According to DFT (r2SCAN), a Sc substitutional on Hf in cubic Fe$_{4}$MoHf (F$\bar{4}$3m) (substituted fraction x = 1/4) has a cell parameter a of 6.914 Å, a mean dopant-site bond length (CN = 16) of 2.900 Å and a change in average atomic volume of -0.220 %.
At the DFT-PBEsol level, rhombohedral Sn$_{4}$Ir$_{3}$ (R$\bar{3}$m) shows an average volume per atom of 20.1 Å^3/atom.
At the DFT-PBEsol level, the (010) surface of RaS2 (C2/c) (7.2 Å film) shows a calculated bandgap of 1.53 eV.
According to r2SCAN+rVV10, hexagonal W$_{3}$TaSe$_{8}$ (P$\bar{6}$m2) has a density of states N(E) averaged over approximately E$_{F}$ ± 0.4 eV of 0.220 states/eV per atom.